Computed values

Q: What does rev-vdW-DF2 give for PbZnNCl (#156) (+3% biaxial strain in the (0001) plane, other dimensions held)?
A: The electron effective mass m* is 0.42 mₑ.